Computed values

Within rev-vdW-DF2//r2SCAN+rVV10, the reaction Zr(CF3COO)3* + F* + CF3COOH(g) → Zr(CF3COO)4* + HF(g) at the added Zr atom (originally bonded to 6 F) on β-ZrF4(100) with one added ZrF4 unit (surface unit cell of 1.54 nm²) (remark: not checked against measurements; a state may be metastable) is found to have an energy of reaction for ligand uptake of 0.27 eV.

Within r2SCAN, a Ga atom (bonded to 4 O; 3.43 Å from the defect) at an O vacancy holding two H (charge +2; as one H on metal and a hydroxyl; the missing O was bonded to 3 Ga; nearest metals Ga at 1.9 Å, Ga at 2.0 Å, Ga at 2.4 Å, In at 3.3 Å and Ga at 3.3 Å) in amorphous In-Ga-O with In:Ga = 1:1 (remark: not checked against measurements; a learned potential made the glass; without the cell's charged background, about 0.2 eV higher per unit of positive charge; with the core hole its sign may differ) is found to have an initial-state Ga 1s core-level shift (CLS) from the mean Ga binding energy in the defect-free film of 0.03 eV and a Ga 1s binding energy shift in the initial-state approximation, relative to the same atom without the defect of -0.17 eV.

The band of the antisymmetric Si-N stretch of NH bonded to two Si (mixed with the Si-O stretch of OH bonded to Si; bend of OH bonded to Si; 11 modes per cell) on OH/NH-terminated β-Si3N4(0001) (6.0 OH nm⁻², 6.0 NH nm⁻²) (1.5 nm² supercell) was studied in PBEsol (remark: such values missed their lab check in r2SCAN+rVV10), where its ω_harm (intensity-weighted mean) equals 942 cm^-1.

Within r2SCAN, a vacancy of As next to interstitial H in zinc-blende AlAs (F-43m) (charge 0, C2v symmetry, local vibrational mode: the 4th highest of 7, mostly of atoms other than the defect's H, in a phonon gap) (remark: its lab check passed, but had no case like this; the cell may be too small; may depend on the cell's size and k-points) is found to have a harmonic frequency ω of 303 cm^-1.

Within r2SCAN+rVV10, the reaction 1/2 O2(g) → O(surface) on initially bare 4H-SiC(11-20), after adsorbing 3.7 O per nm² (1.07 nm² cell) (remark: this method missed its lab check on metals; a lower structure may exist; a rebuilt layer, which a real surface needn't reach) is found to have an average reaction energy from zero to this coverage of -4.09 eV and a coverage-averaged reaction energy, 0.9 nm⁻² → this coverage of -4.50 eV.

the reaction Ir(EtCp)(CO)2* + O* → Ir(CO)2* + cyclo[C(CH2CH3)(O)CHCHCHCH]* on Ir(111) was studied in harmonic transition-state theory on RPBE//rev-vdW-DF2 (remark: an adsorbate's ring lies on the surface, and has nearly left its metal; the saddle is only one stage's, and another may be higher; a lower path, on which other bonds change too, may exist; a much lower path may exist; DFT didn't follow the whole path), where its log10 of the forward rate constant in site⁻¹ s⁻¹ at 200 °C and unit coverages equals -2.3, its log10 of the forward rate constant in site⁻¹ s⁻¹ at 300 °C and unit coverages equals 0.5 and its log10 of the forward rate constant in site⁻¹ s⁻¹ at 400 °C and unit coverages equals 2.4.

the Cr(111)/w-AlN(0001)/Cr(111) capacitor in short circuit (single-domain film of 8 cation layers, sharp interfaces, bcc Cr electrodes strained to the film lattice) was studied in r2SCAN+rVV10 (remark: not checked against measurements; an electrode reconstructed), where its out-of-plane electric field in the film (negative when opposite to the polarization) equals 2.3 MV/cm.

Within r2SCAN molecular dynamics, one impact of a neutral 15 eV Ar atom on dimerized Si(100) (2×1) with a single H chemisorbed on every dimer atom (incident normally, aimed 0.1 Å from the middle of the widest space between the top atoms, path passing Si 1.2 Å below the top at 1.91 Å and Si 2.5 Å below the top at 0.15 Å, slab at 0 K) (remark: one trajectory, not a mean) is found to have an end-of-run kinetic energy of the non-escaping atoms at t = 554 fs of 4.00 eV, a net potential energy gained by the end of the 554 fs simulation of 6.00 eV and an E_diss (damping into the surrounding solid, end of the 554 fs run) of 4.43 eV.

An In–F defect pair (In(Hf)–F(O)) in monoclinic HfO2 (charge -1, spin 1/2, on the O site with 3 Hf at a mean 2.08 Å, about C1 symmetry, nucleus: O with 3 Hf at 2.07 to 2.19 Å and 1 In at 2.41 Å, 2.41 Å from the atom with the most spin) was studied in r2SCAN on HSE06 geometries (remark: this charge is never the stable one), where its ¹⁷O quadrupolar coupling constant CQ equals -1.13 MHz and its Voronoi atomic spin population ρ equals 0.048 electrons.

low-density a-InGaZnO4 (4.75 g/cm³) with interstitial H (168-atom supercell, sample 2) was studied in HSE06 + transition-state theory with r2SCAN prefactors (remark: a learned potential made the glass; the activation energy is too high, to judge by measurements), where its log D0 (base 10, D0 in cm²/s) from the Arrhenius relation D = D0 exp(-Ea/kT), q = +1, 100 to 400 °C equals -1.5.

Within r2SCAN+rVV10, the etch step *SbH2 + *SbH → *Sb + SbH3(g) (SbH3 forming from SbH2 and a neighbouring SbH; once the site has reacted with 3 HBr) on bare (110)-oriented GaSb substrate (1.58 nm² supercell) (remark: not checked against measurements; a better way to the gas may need less; a higher saddle may lie on the way; includes a rearrangement after desorption; other bonds change too; the initial surface may have a lower form; the path doesn't form the gaseous product) is found to have a ΔE_overall (maximum of later-state minus earlier-state energy, incl. desorption) of 1.85 eV.

Within r2SCAN ΔSCF, Be on B's site next to a vacancy of N in BN (F-43m) (charge +2, atom: Be with 3 N at 1.57 to 1.58 Å, part of the defect) (remark: such values missed their lab check, which had only other elements) is found to have a Be 1s XPS chemical shift vs. Be on the B site (q = -1) of 2.96 eV.

The band of the rock of CH3 bonded to Si (mixed with the antisymmetric Si-C stretch of CH3 bonded to Si; the 2nd highest in wavenumber of 3 such; 2 modes per cell) at the reacting site before the step O-SiMe3* + ZrCp(NMe2)3 → O-Zr(C5H5)(NMe2)2* + SiMe3(NMe2) (earlier: SiMe3(NMe2) binds at O-H and loses NMe2 as HNMe2) on OH-terminated α-cristobalite SiO2(101) with 4.9 single Si-OH groups per nm² (1.6 nm² supercell) was studied in r2SCAN+rVV10 (remark: such values missed their lab check in r2SCAN+rVV10), where its ω_harm (intensity-weighted mean) equals 762 cm^-1 and its ν̃_harm with H replaced by ²H equals 621 cm^-1.

N on P's site next to a vacancy of Ga in zinc-blende GaP (F-43m) (charge -1, spin 1, about C3v symmetry, nucleus: Ga with 4 P at 2.36 to 2.39 Å, 2.36 Å from the atom with the most spin, mean of 6 alike) was studied in HSE06 (remark: the isotropic part lacks core polarization), where its isotropic hyperfine parameter a(⁶⁹Ga) equals -8.11 MHz and its axial hyperfine coupling constant b of ⁶⁹Ga (with A∥ = a + 2b) equals 3.22 MHz.

Within transition-state theory on HSE06-D3(BJ)//r2SCAN+rVV10, the reaction BCl2* → BCl* + Cl* (decomposition of an adsorbed fragment; the group's Cl moves to a surface Ge atom that is three or more bonds from its site, and its B atom bonds to a surface Ge atom that is bonded to its site) at neighbouring atoms of two dimers in one row (Ge-BCl2 and Ge-Cl) on Ge(001)-(2×1), bare except at the reaction site (surface cell area 2.56 nm²) (remark: r2SCAN+rVV10 missed its lab check on barriers) is found to have a lg(k/s⁻¹) at 300 °C of 3.4, a lg(k/s⁻¹) at 400 °C of 4.7 and a lg(k/s⁻¹) at 500 °C of 5.7.

Within r2SCAN, a regular Si-Si bond with added NH near the interface of SiO2 on Si0.5Ge0.5(001) strained to Si (1.6 Å into the Si0.5Ge0.5 from interface 1) (remark: one site in one model; shallow levels aren't counted; a lower structure may be missing) is found to have a lowest-energy charge state over the entire Si0.5Ge0.5 bandgap of 0.00 e.

Within harmonic transition-state theory on RPBE//rev-vdW-DF2, the reaction Rh(cyclo[CCHCHCHCH])(C2H4)2* → Rh(C2H4)2* + cyclo[CCHCHCHCH]* on Rh(100) (remark: the saddle has no imaginary mode on a rigid slab) is found to have a log10 of the reverse reaction rate per site in s⁻¹ at unit coverages and 300 °C of 8.6.

Within PBEsol ΔSCF on r2SCAN geometries, a vacancy of O next to interstitial H in wurtzite BeO (P63mc) (charge -3, atom: Be with 1 H at 1.33 Å, 1 O at 1.80 Å and 4 Be at 1.89 to 2.04 Å, 1.3 Å from the defect) (remark: such values missed their lab check, which had only other elements) is found to have a Be 1s core-electron binding energy shift (ΔCEBE) relative to the pristine lattice of -5.38 eV.

Within G0W0@ωB97X-D3(BJ)//ωB97X-D3(BJ), gaseous PtCp2 (name: bis(cyclopentadienyl)platinum) (remark: not checked against measurements) is found to have a binding energy of occupied level 13 counted down from the HOMO, degenerate levels counted once of 14.0 eV, a binding energy of occupied level 14 counted down from the HOMO, degenerate levels counted once of 14.7 eV, a binding energy of occupied level 15 counted down from the HOMO, degenerate levels counted once of 17.3 eV, a binding energy of occupied level 16 counted down from the HOMO, degenerate levels counted once of 17.8 eV, a binding energy of occupied level 17 counted down from the HOMO, degenerate levels counted once of 22.0 eV and a binding energy of occupied level 18 counted down from the HOMO, degenerate levels counted once of 22.6 eV.

the gas-phase reaction Ru(C2H5)Cp(CO)2 + SiCl(OSiH3)3 → Ru(C2H5)Cl(CO)2 + Si(OSiH3)3(cyclo[CHCHCHCHCH]) (second reactant: a molecular model of a chloride; surface modeled: silica) was studied in ωB97X-D3(BJ), where its entropy of reaction at 298 K and 1 bar equals 2.2 J/(mol K) and its ZPE correction to ΔH_rxn equals -3.0 kJ mol⁻¹.

Within TASK, an O vacancy with 2 N in place of 2 O beside it near the interface of amorphous SiO2 on amorphous InGaZnO4 (0.8 angstroms inside the InGaZnO4 (amorphous) from interface 1) (remark: one site in one model; involves a charge at which two N have bonded as N2 or its anion; includes a wider rearrangement of the stack; an unsure charge correction; its depth differs with its charge; the same calculation in HSE06 missed its lab check) is found to have a Fermi level above the amorphous InGaZnO4 VBM at which charge states +6 and 0 have equal formation energy of 1.37 eV and a Fermi level above the amorphous InGaZnO4 VBM at which charge states +5 and 0 have equal formation energy of 1.29 eV.

A substitutional Si impurity at the Al site in alpha-Al2O3 (net magnetization 0 μB (q = -1), 1 μB (q = -2)) was studied in DD-r2SCAN (remark: it has rearranged away from the named sites; such values missed their lab check), where its lattice relaxation energy in charge state -1, starting from the relaxed structure of charge state -2 equals 2.48 eV, its S (q = -1, from the q = -2 geometry) equals 53, its effective phonon energy ħΩ in charge state -1, along the -1/-2 configuration coordinate equals 43 meV, its effective phonon energy ħΩ in charge state -2, along the -1/-2 configuration coordinate equals 41 meV and its FWHM at 0 K of the luminescence from hole capture by a centre of charge -2 equals 0.68 eV.

wurtzite GaN co-doped with Ca (8.33% of cation sites) and Si (8.33% of cation sites) (film orientation (0001), biaxial strain 0%, one Ga40Ca4Si4N48 SQS, switching path: uniform, via layered hexagonal) was studied in r2SCAN+rVV10 (remark: this method missed its lab check; real films switch at far lower fields), where its intrinsic switching field from the maximum slope of the energy path, forward equals 42.7 MV/cm and its intrinsic Ec from the steepest slope of the path (backward) equals 41.5 MV/cm.

Within harmonic transition-state theory on RPBE//rev-vdW-DF2, the reaction SiCl* + H* → HCl* + Si* on Si-terminated tetragonal WSi2(112) precovered with 14.5 O per nm² (1.24 nm² surface supercell) (remark: the surface itself rearranges; the layer rearranges into a higher form than its reference, and a lower one may exist; the layer rearranges into a lower form than its reference; the layer has a lower arrangement that the search missed; the barrier may be too high, as the path starts above the reactants' lowest state; may include a further rebuilding of the surface; may be too fast, as any rise to the separated fragments isn't counted) is found to have a log10 of the forward rate constant in site⁻¹ s⁻¹ at 200 °C and unit coverages of -13.7, a log10 of the forward rate constant in site⁻¹ s⁻¹ at 300 °C and unit coverages of -9.0 and a log10 of the forward rate constant in site⁻¹ s⁻¹ at 400 °C and unit coverages of -5.7.

Within PBEsol on HSE06 geometries, C on O's site next to Ga on In's site in bixbyite In2O3 (Ia-3) (charge +3, spin 1/2, on the In site with 6 O at a mean 2.19 Å, about C1 symmetry, nucleus: In with 5 O at 2.09 to 2.20 Å, with the most spin) (remark: probably depends on the cell's size; the isotropic part lacks core polarization) is found to have a Fermi contact hyperfine parameter a of ¹¹⁵In of 502 MHz and an anisotropic ¹¹⁵In hyperfine interaction constant b (A∥ = a + 2b) of 5.62 MHz.

Within PBE0-D3(BJ)//ωB97X-D3(BJ), the gas-phase ligand exchange Ir(hfac)(CO)2 + Al(CH3)3 → Ir(CH3)(CO)2 + Al(hfac)(CH3)2 (hfac: hexafluoroacetylacetonate) (remark: not checked against measurements) is found to have a ΔH_rxn at 298 K of -17.7 kJ mol⁻¹.

Within r2SCAN with semicore states, a Ga atom (bonded to 4 O at 1.83 to 1.87 Å) in amorphous In-Ga-Zn oxide (In:Ga:Zn = 5:1:6) (defect-free, quenched sample 5) (remark: such values missed their lab check; a learned potential made the glass) is found to have a gallium-71 quadrupolar coupling C_Q of 6.9 MHz.

Within r2SCAN+rVV10//rev-vdW-DF2, the elementary step CHCCH* → CHC* + CH* on HfN(100) with mixed Hf/N termination (remark: the same calculation in rev-vdW-DF2 missed its lab check; the saddle is mainly another motion than the bond's breaking) is found to have an activation energy from the adsorbed reactant of 2.37 eV.

An O atom (bonded to 2 Ga and 1 Zn; 2.67 Å from the defect) at an O vacancy with one H 2.2 Å away (charge -1; as H on metal; the missing O was bonded to 2 Ga and 1 Zn; the metals nearest to the vacant site are Ga at 1.4 Å, Ga at 1.6 Å, Zn at 2.4 Å, Ga at 2.7 Å and Zn at 3.1 Å) in amorphous Ga-Zn-O with Ga:Zn = 5:1 was studied in HSE06 on r2SCAN geometries (remark: such values missed their lab check; a learned potential made the glass; metals trap two of the electrons), where its ¹⁷O quadrupole coupling C_Q (eQV_zz/h) equals 5.81 MHz.

A substitutional Ge impurity at the Y site in cubic Y2O3 (#206) (Y site type: 6 × O at mean 2.28 Å, spin polarization 1 μB at q = 0 and 0 μB at q = -1) was studied in HISS (remark: one charge is never the lowest (negative U); one vibration describes it poorly; such barriers missed their lab check, and real ones can be far lower), where its classical barrier for electron capture at charge state 0 (configuration-coordinate diagram) equals 0.33 eV and its Marcus barrier for conduction-band electron capture by the 0 charge state equals 0.15 eV.

Pt at the coincidence interface of Mo(110) with β-Si3N4(0001) (substituting on the most open Mo site, one solute atom per 1.05 nm², matched at 15:2 surface cells, rotated by 19.5°, Si3N4 strained by 3.6% and 1.5%) was studied in r2SCAN (remark: not checked against measurements; an idealized interface, with no sites tried inside the Si3N4), where its segregation energy from substitutional solution in bulk molybdenum (negative when the solute is bound) equals -0.79 eV.

the reaction SiH3CH3* → CH3* + SiH3* on Si-terminated IrSi(011) (axes b < a < c) precovered with 8.9 CH3 per nm² (1.57 nm² surface supercell) was studied in optB88-vdW//rev-vdW-DF2 (remark: the same calculation in rev-vdW-DF2 missed its lab check on clean surfaces' barriers; the layer rearranges into a lower form than its reference; the layer has a lower arrangement that the search missed; the barrier may be too high, as the path starts above the reactants' lowest state; counts from the reactant's rearranged layer; the top may be too high, as its layer is in a higher form than the reactant's; the barrier may be too low, as DFT didn't follow the whole path), where its activation energy from the adsorbed reactant equals 3.01 eV.